Computed values

## gaseous HfF3(NMe2), name: (dimethylamido)trifluorohafnium
binary-encounter-Bethe (BEB) theory on G0W0 levels//ωB97X-D3(BJ) results
remark: not checked against measurements
total cross section for ionization by electron impact at 70 eV: 14.9 Å²
total cross section for ionization by electron impact at 100 eV: 15.2 Å²
total cross section for ionization by electron impact at 200 eV: 13.0 Å²
total cross section for ionization by electron impact at 500 eV: 8.10 Å²
total cross section for ionization by electron impact at 1000 eV: 5.04 Å²

## gaseous ZnEt(OiPr), name: ethyl(isopropoxo)zinc
binary-encounter-Bethe (BEB) theory on G0W0 levels//ωB97X-D3(BJ) results
remark: not checked against measurements
total cross section for ionization by electron impact at 70 eV: 19.2 Å²
total cross section for ionization by electron impact at 100 eV: 19.1 Å²
total cross section for ionization by electron impact at 200 eV: 15.9 Å²
total cross section for ionization by electron impact at 500 eV: 9.81 Å²
total cross section for ionization by electron impact at 1000 eV: 6.12 Å²

## gaseous CoMe(CO), name: carbonyl(methyl)cobalt
binary-encounter-Bethe (BEB) theory on G0W0 levels//ωB97X-D3(BJ) results
remark: not checked against measurements
total cross section for ionization by electron impact at 70 eV: 10.6 Å²
total cross section for ionization by electron impact at 100 eV: 10.7 Å²
total cross section for ionization by electron impact at 200 eV: 9.22 Å²
total cross section for ionization by electron impact at 500 eV: 5.93 Å²
total cross section for ionization by electron impact at 1000 eV: 3.76 Å²

## gaseous Zr(iPr)(OMe)3, name: isopropyltrimethoxozirconium
binary-encounter-Bethe (BEB) theory on G0W0 levels//ωB97X-D3(BJ) results
remark: not checked against measurements
total cross section for ionization by electron impact at 70 eV: 29.3 Å²
total cross section for ionization by electron impact at 100 eV: 28.7 Å²
total cross section for ionization by electron impact at 200 eV: 23.1 Å²
total cross section for ionization by electron impact at 500 eV: 13.7 Å²
total cross section for ionization by electron impact at 1000 eV: 8.32 Å²

## gaseous CuCl(PH3), name: chloro(phosphine)copper
binary-encounter-Bethe (BEB) theory on G0W0 levels//ωB97X-D3(BJ) results
remark: not checked against measurements
total cross section for ionization by electron impact at 70 eV: 11.2 Å²
total cross section for ionization by electron impact at 100 eV: 11.3 Å²
total cross section for ionization by electron impact at 200 eV: 9.71 Å²
total cross section for ionization by electron impact at 500 eV: 6.27 Å²
total cross section for ionization by electron impact at 1000 eV: 3.98 Å²

## gaseous MoCl2(CO)2, name: dicarbonyldichloromolybdenum
binary-encounter-Bethe (BEB) theory on G0W0 levels//ωB97X-D3(BJ) results
remark: not checked against measurements
total cross section for ionization by electron impact at 70 eV: 17.9 Å²
total cross section for ionization by electron impact at 100 eV: 17.5 Å²
total cross section for ionization by electron impact at 200 eV: 14.1 Å²
total cross section for ionization by electron impact at 500 eV: 8.41 Å²
total cross section for ionization by electron impact at 1000 eV: 5.13 Å²

## gaseous IrI2, name: iridium diiodide
binary-encounter-Bethe (BEB) theory on G0W0 levels//ωB97X-D3(BJ) results
remark: not checked against measurements
total cross section for ionization by electron impact at 70 eV: 17.1 Å²
total cross section for ionization by electron impact at 100 eV: 15.9 Å²
total cross section for ionization by electron impact at 200 eV: 11.9 Å²
total cross section for ionization by electron impact at 500 eV: 6.71 Å²
total cross section for ionization by electron impact at 1000 eV: 4.00 Å²

## gaseous CH3CF2, name: 1,1-difluoroethyl radical
binary-encounter-Bethe (BEB) theory on G0W0 levels//ωB97X-D3(BJ) results
remark: not checked against measurements
total cross section for ionization by electron impact at 70 eV: 6.62 Å²
total cross section for ionization by electron impact at 100 eV: 6.89 Å²
total cross section for ionization by electron impact at 200 eV: 6.04 Å²
total cross section for ionization by electron impact at 500 eV: 3.84 Å²
total cross section for ionization by electron impact at 1000 eV: 2.41 Å²

## gaseous WH2F2, name: difluorodihydridotungsten
binary-encounter-Bethe (BEB) theory on G0W0 levels//ωB97X-D3(BJ) results
remark: not checked against measurements; a ground state's spin is unsure
total cross section for ionization by electron impact at 70 eV: 8.22 Å²
total cross section for ionization by electron impact at 100 eV: 8.30 Å²
total cross section for ionization by electron impact at 200 eV: 7.05 Å²
total cross section for ionization by electron impact at 500 eV: 4.41 Å²
total cross section for ionization by electron impact at 1000 eV: 2.74 Å²

## gaseous InCl(PH3), name: chloro(phosphine)indium
binary-encounter-Bethe (BEB) theory on G0W0 levels//ωB97X-D3(BJ) results
remark: not checked against measurements
total cross section for ionization by electron impact at 70 eV: 13.7 Å²
total cross section for ionization by electron impact at 100 eV: 12.9 Å²
total cross section for ionization by electron impact at 200 eV: 9.93 Å²
total cross section for ionization by electron impact at 500 eV: 5.79 Å²
total cross section for ionization by electron impact at 1000 eV: 3.51 Å²

## gaseous ZrCl2Br, name: bromodichlorozirconium
binary-encounter-Bethe (BEB) theory on G0W0 levels//ωB97X-D3(BJ) results
remark: not checked against measurements
total cross section for ionization by electron impact at 70 eV: 15.6 Å²
total cross section for ionization by electron impact at 100 eV: 14.7 Å²
total cross section for ionization by electron impact at 200 eV: 11.2 Å²
total cross section for ionization by electron impact at 500 eV: 6.39 Å²
total cross section for ionization by electron impact at 1000 eV: 3.82 Å²

## gaseous Al(OMe)2, name: dimethoxoaluminium
binary-encounter-Bethe (BEB) theory on G0W0 levels//ωB97X-D3(BJ) results
remark: not checked against measurements
total cross section for ionization by electron impact at 70 eV: 12.7 Å²
total cross section for ionization by electron impact at 100 eV: 12.4 Å²
total cross section for ionization by electron impact at 200 eV: 9.99 Å²
total cross section for ionization by electron impact at 500 eV: 5.93 Å²
total cross section for ionization by electron impact at 1000 eV: 3.61 Å²

## gaseous MoCl4(OiPr), name: tetrachloro(isopropoxo)molybdenum
binary-encounter-Bethe (BEB) theory on G0W0 levels//ωB97X-D3(BJ) results
remark: not checked against measurements
total cross section for ionization by electron impact at 70 eV: 28.8 Å²
total cross section for ionization by electron impact at 100 eV: 27.9 Å²
total cross section for ionization by electron impact at 200 eV: 21.9 Å²
total cross section for ionization by electron impact at 500 eV: 12.7 Å²
total cross section for ionization by electron impact at 1000 eV: 7.69 Å²

## gaseous Se(NHMe)(NEtMe), name: (ethylmethylamido)(methylamido)selenium
binary-encounter-Bethe (BEB) theory on G0W0 levels//ωB97X-D3(BJ) results
remark: not checked against measurements
total cross section for ionization by electron impact at 70 eV: 21.7 Å²
total cross section for ionization by electron impact at 100 eV: 20.9 Å²
total cross section for ionization by electron impact at 200 eV: 16.3 Å²
total cross section for ionization by electron impact at 500 eV: 9.45 Å²
total cross section for ionization by electron impact at 1000 eV: 5.70 Å²

## gaseous GaCl(OH), name: chloro(hydroxo)gallium
binary-encounter-Bethe (BEB) theory on G0W0 levels//ωB97X-D3(BJ) results
remark: not checked against measurements
total cross section for ionization by electron impact at 70 eV: 8.40 Å²
total cross section for ionization by electron impact at 100 eV: 8.29 Å²
total cross section for ionization by electron impact at 200 eV: 6.88 Å²
total cross section for ionization by electron impact at 500 eV: 4.33 Å²
total cross section for ionization by electron impact at 1000 eV: 2.74 Å²

## gaseous HfH(NMe2)3, name: tris(dimethylamido)hydridohafnium
binary-encounter-Bethe (BEB) theory on G0W0 levels//ωB97X-D3(BJ) results
remark: not checked against measurements
total cross section for ionization by electron impact at 70 eV: 31.6 Å²
total cross section for ionization by electron impact at 100 eV: 30.6 Å²
total cross section for ionization by electron impact at 200 eV: 24.1 Å²
total cross section for ionization by electron impact at 500 eV: 14.0 Å²
total cross section for ionization by electron impact at 1000 eV: 8.49 Å²

## gaseous FeCpCl, name: chloro(cyclopentadienyl)iron
binary-encounter-Bethe (BEB) theory on G0W0 levels//ωB97X-D3(BJ) results
remark: not checked against measurements
total cross section for ionization by electron impact at 70 eV: 18.2 Å²
total cross section for ionization by electron impact at 100 eV: 17.9 Å²
total cross section for ionization by electron impact at 200 eV: 14.7 Å²
total cross section for ionization by electron impact at 500 eV: 8.89 Å²
total cross section for ionization by electron impact at 1000 eV: 5.48 Å²

## gaseous VO(NH2)2, name: diamidooxovanadium
binary-encounter-Bethe (BEB) theory on G0W0 levels//ωB97X-D3(BJ) results
remark: not checked against measurements
total cross section for ionization by electron impact at 70 eV: 11.0 Å²
total cross section for ionization by electron impact at 100 eV: 11.0 Å²
total cross section for ionization by electron impact at 200 eV: 9.21 Å²
total cross section for ionization by electron impact at 500 eV: 5.66 Å²
total cross section for ionization by electron impact at 1000 eV: 3.49 Å²

## gaseous SiH2(NH2)2, name: diaminosilane
binary-encounter-Bethe (BEB) theory on G0W0 levels//ωB97X-D3(BJ) results
remark: not checked against measurements
total cross section for ionization by electron impact at 70 eV: 9.61 Å²
total cross section for ionization by electron impact at 100 eV: 9.28 Å²
total cross section for ionization by electron impact at 200 eV: 7.27 Å²
total cross section for ionization by electron impact at 500 eV: 4.22 Å²
total cross section for ionization by electron impact at 1000 eV: 2.54 Å²

## gaseous SbBr, name: antimony monobromide
binary-encounter-Bethe (BEB) theory on G0W0 levels//ωB97X-D3(BJ) results
remark: not checked against measurements
total cross section for ionization by electron impact at 70 eV: 9.39 Å²
total cross section for ionization by electron impact at 100 eV: 8.50 Å²
total cross section for ionization by electron impact at 200 eV: 6.08 Å²
total cross section for ionization by electron impact at 500 eV: 3.30 Å²
total cross section for ionization by electron impact at 1000 eV: 1.93 Å²

## gaseous GaMe2(CH2Ph), name: (benzyl)dimethylgallium
binary-encounter-Bethe (BEB) theory on G0W0 levels//ωB97X-D3(BJ) results
remark: not checked against measurements
total cross section for ionization by electron impact at 70 eV: 27.0 Å²
total cross section for ionization by electron impact at 100 eV: 26.1 Å²
total cross section for ionization by electron impact at 200 eV: 20.6 Å²
total cross section for ionization by electron impact at 500 eV: 12.3 Å²
total cross section for ionization by electron impact at 1000 eV: 7.52 Å²

## gaseous SbH2(NH2), name: amidodihydridoantimony
binary-encounter-Bethe (BEB) theory on G0W0 levels//ωB97X-D3(BJ) results
remark: not checked against measurements
total cross section for ionization by electron impact at 70 eV: 8.49 Å²
total cross section for ionization by electron impact at 100 eV: 7.94 Å²
total cross section for ionization by electron impact at 200 eV: 5.96 Å²
total cross section for ionization by electron impact at 500 eV: 3.35 Å²
total cross section for ionization by electron impact at 1000 eV: 2.00 Å²

## gaseous AlCl2(iPr-amd), name: dichloro(N,N'-diisopropylacetamidinato)aluminium
binary-encounter-Bethe (BEB) theory on Hartree-Fock orbitals with an ωB97M-V threshold results
remark: not checked against measurements
total cross section for ionization by electron impact at 70 eV: 31.5 Å²
total cross section for ionization by electron impact at 100 eV: 30.8 Å²
total cross section for ionization by electron impact at 200 eV: 24.4 Å²
total cross section for ionization by electron impact at 500 eV: 14.3 Å²
total cross section for ionization by electron impact at 1000 eV: 8.64 Å²

## gaseous Sn(OH)2, name: dihydroxotin
binary-encounter-Bethe (BEB) theory on G0W0 levels//ωB97X-D3(BJ) results
remark: not checked against measurements
total cross section for ionization by electron impact at 70 eV: 8.10 Å²
total cross section for ionization by electron impact at 100 eV: 7.94 Å²
total cross section for ionization by electron impact at 200 eV: 6.42 Å²
total cross section for ionization by electron impact at 500 eV: 3.83 Å²
total cross section for ionization by electron impact at 1000 eV: 2.34 Å²